Crystal  Case  Functional  Remark  Result
clean Al(111)  ordered monolayer of the amine C12H27N (R-NH2 → RNH2*, R = dodecyl), coverage 3.63 molecules nm⁻², 1 per surface cell  BEEF-vdW on rev-vdW-DF2 geometries  this kind of calculation missed its lab check; such changes were mostly too negative; a thicker slab binds a little more weakly  Φ_coated − Φ_uncoated -2.41 eV
clean Pt(111)  ordered monolayer of the phosphonic acid C12H24F3O3P (R-PO(OH)2 → RPO3H* + ½ H2, R = 12,12,12-trifluorododecyl), coverage 3.75 molecules nm⁻², 1 per surface cell  rev-vdW-DF2  this kind of calculation missed its lab check; such changes were mostly too negative  Φ_coated − Φ_uncoated -0.85 eV
clean Nb(110)  ordered monolayer of the carboxylic acid C11H5F17O2 (R-COOH → RCOO* + ½ H2, R = 1H,1H,2H,2H-perfluorodecyl), coverage 2.61 molecules nm⁻², 1 per surface cell  rev-vdW-DF2  this kind of calculation missed its lab check; such changes were mostly too negative; a carboxylate has bent over, and binds through its carbon too  Φ_coated − Φ_uncoated 0.05 eV
clean Re(0001)  ordered monolayer of the phosphonic acid C4H11O3P (R-PO(OH)2 → RPO3H* + ½ H2, R = butyl), coverage 5.08 molecules nm⁻², 1 per surface cell  rev-vdW-DF2  this kind of calculation missed its lab check; such changes were mostly too negative  Φ_coated − Φ_uncoated -2.78 eV
(001) face of bare monoclinic ZrO2  ordered monolayer of the sulfonic acid C8H18O3S (R-SO3H → RSO3* + H*, R = octyl, H* on a surface anion), coverage 3.73 molecules nm⁻², 1 per surface cell  optB88-vdW on rev-vdW-DF2 geometries  this kind of calculation missed its lab check; such changes were mostly too negative; the surface may rebuild to a lower form  vacuum level shift ΔE_vac on coating, excluding band bending -0.97 eV
bare Ir(111)  ordered monolayer of the carboxylic acid C7HF5O2 (R-COOH → RCOO* + ½ H2, R = pentafluorophenyl), 3.93 molecules per nm², 2 per cell  optB88-vdW on rev-vdW-DF2 geometries  this kind of calculation missed its lab check; such changes were mostly too negative; noisy by about 0.05 eV  Φ_coated − Φ_uncoated -0.36 eV
dimerized Si(100)-(2×1) with each dimer atom's dangling bond saturated by one H  ordered monolayer of the alkene C9H10 (Si-H* + R-CH=CH2 → Si-CH2CH2R*, R = benzyl), coverage 3.38 molecules nm⁻², 2 per surface cell  BEEF-vdW on rev-vdW-DF2 geometries  this kind of calculation missed its lab check; such changes were mostly too negative  vacuum level shift ΔE_vac on coating, excluding band bending -0.54 eV
wurtzite ZnO, clean (10-10) surface  ordered monolayer of the carboxylic acid C12H22O2 (R-COOH → RCOO* + H*, R = undec-10-enyl, H* on a surface anion), coverage 3.98 molecules nm⁻², 2 per surface cell  BEEF-vdW on rev-vdW-DF2 geometries  this kind of calculation missed its lab check; such changes were mostly too negative  vacuum level shift ΔE_vac on coating, excluding band bending -0.09 eV
bare rutile TiO2(110)  ordered monolayer of the phosphonic acid C18H39O3P (R-PO(OH)2 → RPO3H* + H*, R = octadecyl, H* on a surface anion), 5.23 molecules per nm², 2 per cell  rev-vdW-DF2  this kind of calculation missed its lab check; sensitive to the slab's thickness; such changes were mostly too negative; not every molecule is bonded to the surface; protons moved, so the layer isn't quite the equation's product  vacuum level shift ΔE_vac on coating, excluding band bending -1.60 eV
bare ZrN(100) surface  ordered monolayer of the amine C4H11N (R-NH2 → RNH2*, R = butyl), coverage 4.77 molecules nm⁻², 1 per surface cell  optB88-vdW on rev-vdW-DF2 geometries  this kind of calculation missed its lab check; such changes were mostly too negative; noisy by about 0.05 eV; its size may be too small, as electrons can leak through the layer  Φ_coated − Φ_uncoated -1.04 eV
bare GaN(10-10) surface  ordered monolayer of the amine C10H6F17N (R-NH2 → RNH2*, R = 1H,1H,2H,2H-perfluorodecyl), coverage 3.04 molecules nm⁻², 1 per surface cell  optB88-vdW on rev-vdW-DF2 geometries  this kind of calculation missed its lab check; such changes were mostly too negative; protons moved, so the layer isn't quite the equation's product  vacuum level shift ΔE_vac on coating, excluding band bending 0.14 eV
bare Cu(100)  ordered monolayer of the carboxylic acid C12H25NO2 (R-COOH → RCOO* + ½ H2, R = 11-aminoundecyl), 5.26 molecules per nm², 2 per cell  r2SCAN+rVV10 on rev-vdW-DF2 geometries  this kind of calculation missed its lab check; such changes were mostly too negative  Φ_coated − Φ_uncoated -1.82 eV
bare tetragonal SrTiO3(001), SrO-ended  ordered monolayer of the alcohol C8H18O (R-OH → RO* + H*, R = octyl, H* on a surface anion), coverage 4.95 molecules nm⁻², 3 per surface cell  r2SCAN+rVV10 on rev-vdW-DF2 geometries  this kind of calculation missed its lab check; such changes were mostly too negative  vacuum level shift ΔE_vac on coating, excluding band bending 2.08 eV
clean Ni(111)  ordered monolayer of the carboxylic acid C7HF5O2 (R-COOH → RCOO* + ½ H2, R = pentafluorophenyl), coverage 3.21 molecules nm⁻², 2 per surface cell  BEEF-vdW on rev-vdW-DF2 geometries  this kind of calculation missed its lab check; such changes were mostly too negative  Φ_coated − Φ_uncoated 0.27 eV
bare CoSi2(111), ending in a Si-Co-Si trilayer  ordered monolayer of the amine C6H7N (R-NH2 → RNH2*, R = phenyl), coverage 4.1 molecules nm⁻², 2 per surface cell  optB88-vdW on rev-vdW-DF2 geometries  this kind of calculation missed its lab check; such changes were mostly too negative; noisy by about 0.05 eV; not every molecule is bonded to the surface  Φ_coated − Φ_uncoated -1.95 eV
bare NiAl(110)  ordered monolayer of the carboxylic acid C13H10O2 (R-COOH → RCOO* + ½ H2, R = biphenyl-4-yl), 4.33 molecules per nm², 2 per cell  optB88-vdW on rev-vdW-DF2 geometries  this kind of calculation missed its lab check; such changes were mostly too negative; noisy by about 0.05 eV  Φ_coated − Φ_uncoated -2.03 eV
bare RuAl(110)  ordered monolayer of the carboxylic acid C12H22O2 (R-COOH → RCOO* + ½ H2, R = undec-10-enyl), 3.19 molecules per nm², 2 per cell  BEEF-vdW on rev-vdW-DF2 geometries  this kind of calculation missed its lab check; r2SCAN+rVV10's magnetism here may be an artefact; such changes were mostly too negative  Φ_coated − Φ_uncoated -0.68 eV
clean Pd(111)  ordered monolayer of the carboxylic acid C11H5F17O2 (R-COOH → RCOO* + ½ H2, R = 1H,1H,2H,2H-perfluorodecyl), coverage 3.81 molecules nm⁻², 1 per surface cell  BEEF-vdW on rev-vdW-DF2 geometries  this kind of calculation missed its lab check; r2SCAN+rVV10's magnetism here may be an artefact; such changes were mostly too negative  Φ_coated − Φ_uncoated 1.06 eV
bare Ti(0001)  ordered monolayer of the carboxylic acid C9H18O2 (R-COOH → RCOO* + ½ H2, R = octyl), 3.85 molecules per nm², 2 per cell  BEEF-vdW on rev-vdW-DF2 geometries  this kind of calculation missed its lab check; r2SCAN+rVV10's magnetism here may be an artefact; such changes were mostly too negative; a carboxylate has bent over, and binds through its carbon too; without spin, though the layer may be magnetic  Φ_coated − Φ_uncoated -1.39 eV
bare AlN(10-10) surface  ordered monolayer of the carboxylic acid C12H24O2 (R-COOH → RCOO* + H*, R = undecyl, H* on a surface anion), coverage 3.24 molecules nm⁻², 1 per surface cell  r2SCAN+rVV10 on rev-vdW-DF2 geometries  this kind of calculation missed its lab check; such changes were mostly too negative  vacuum level shift ΔE_vac on coating, excluding band bending -1.48 eV
hydroxylated rutile SnO2(110), with 4.7 terminal OH and 4.7 bridging OH per nm²  ordered monolayer of the silanetriol C6H8O3Si (O-H* + R-Si(OH)3 → O-Si(OH)2R* + H2O, R = phenyl), coverage 3.11 molecules nm⁻², 2 per surface cell  BEEF-vdW on rev-vdW-DF2 geometries  this kind of calculation missed its lab check; sensitive to the slab's thickness; such changes were mostly too negative; the silanes aren't cross-linked; includes a rearrangement of the surface  vacuum level shift ΔE_vac on coating, excluding band bending 0.33 eV
bare α-Al2O3(0001)  ordered monolayer of the carboxylic acid C7HF5O2 (R-COOH → RCOO* + H*, R = pentafluorophenyl, H* on a surface anion), 3.41 molecules per nm², 2 per cell  rev-vdW-DF2  this kind of calculation missed its lab check; such changes were mostly too negative  vacuum level shift ΔE_vac on coating, excluding band bending 0.07 eV
clean Ta(110)  ordered monolayer of the thiol C11H25NS (R-SH → RS* + ½ H2, R = 11-aminoundecyl), coverage 5.21 molecules nm⁻², 2 per surface cell  optB88-vdW on rev-vdW-DF2 geometries  this kind of calculation missed its lab check; such changes were mostly too negative; noisy by about 0.05 eV  Φ_coated − Φ_uncoated -2.07 eV
pristine (0001) surface of hexagonal La2O3  ordered monolayer of the thiol C12H26S (R-SH → RS* + H*, R = dodecyl, H* on a surface anion), coverage 2.99 molecules nm⁻², 2 per surface cell  optB88-vdW on rev-vdW-DF2 geometries  this kind of calculation missed its lab check; such changes were mostly too negative; includes a rearrangement of the surface  vacuum level shift ΔE_vac on coating, excluding band bending -0.10 eV
bare RuO2(110)  ordered monolayer of C6H6O (R-OH → RO* + H*, R = phenyl, H* on a surface anion), 5.1 molecules per nm², 2 per cell  optB88-vdW on rev-vdW-DF2 geometries  this kind of calculation missed its lab check; r2SCAN+rVV10's magnetism here may be an artefact; such changes were mostly too negative; noisy by about 0.05 eV; without spin, though the layer may be magnetic  Φ_coated − Φ_uncoated -2.06 eV
clean Co(0001)  ordered monolayer of the sulfonic acid C6H6O3S (R-SO3H → RSO3* + ½ H2, R = phenyl), coverage 3.81 molecules nm⁻², 2 per surface cell  optB88-vdW on rev-vdW-DF2 geometries  this kind of calculation missed its lab check; such changes were mostly too negative; noisy by about 0.05 eV  Φ_coated − Φ_uncoated -2.59 eV
H–Ge(111) (one H on each surface Ge)  ordered monolayer of the alkyne C10H18 (Ge-H* + R-C≡CH → Ge-CH=CHR*, R = octyl), coverage 3.61 molecules nm⁻², 1 per surface cell  rev-vdW-DF2  this kind of calculation missed its lab check; such changes were mostly too negative  vacuum level shift ΔE_vac on coating, excluding band bending -0.87 eV
4H-SiC(0001) with one OH on every top-layer Si atom  ordered monolayer of the aminosilane C16H21NSi (O-H* + R-SiMe2(NMe2) → O-SiMe2R* + HNMe2, R = biphenyl-4-yl), coverage 3.05 molecules nm⁻², 2 per surface cell  BEEF-vdW on rev-vdW-DF2 geometries  this kind of calculation missed its lab check; on the hexagonally stacked one of this polytype's two terraces; such changes were mostly too negative; the uncoated slab has two close forms, which differ in work function  vacuum level shift ΔE_vac on coating, excluding band bending -0.27 eV
clean Rh(111)  ordered monolayer of the phosphonic acid C8H19O3P (R-PO(OH)2 → RPO3* + H2, R = octyl), coverage 3.22 molecules nm⁻², 1 per surface cell  r2SCAN+rVV10 on rev-vdW-DF2 geometries  this kind of calculation missed its lab check; such changes were mostly too negative  Φ_coated − Φ_uncoated -0.69 eV
clean Ag(111)  ordered monolayer of the alkyne C8H6 (R-C≡CH → RCC* + ½ H2, R = phenyl), coverage 3.47 molecules nm⁻², 1 per surface cell  BEEF-vdW on rev-vdW-DF2 geometries  this kind of calculation missed its lab check; such changes were mostly too negative  Φ_coated − Φ_uncoated -1.00 eV
bare GeO2(110) in the rutile structure  ordered monolayer of the phosphonic acid C6H7O3P (R-PO(OH)2 → RPO3H* + H*, R = phenyl, H* on a surface anion), coverage 3.74 molecules nm⁻², 2 per surface cell  r2SCAN+rVV10 on rev-vdW-DF2 geometries  this kind of calculation missed its lab check; sensitive to the slab's thickness; such changes were mostly too negative; a proton has passed between the heads, so the equation gives their average form  vacuum level shift ΔE_vac on coating, excluding band bending -2.74 eV
bare θ-TaN(0001), ending in Ta  ordered monolayer of the carboxylic acid C19H38O2 (R-COOH → RCOO* + ½ H2, R = octadecyl), coverage 4.48 molecules nm⁻², 1 per surface cell  rev-vdW-DF2  this kind of calculation missed its lab check; such changes were mostly too negative; a carboxylate has bent over, and binds through its carbon too  Φ_coated − Φ_uncoated -2.36 eV